Calculations on ordered Hf₀.₅Ti₀.₅Ge [Amm2, no. 38] with PBEsol+SOC yield a density of states within about 0.2 eV of the Fermi level of 0.451 states/eV per atom and a mean Fermi velocity of 3.907 10⁵ m/s.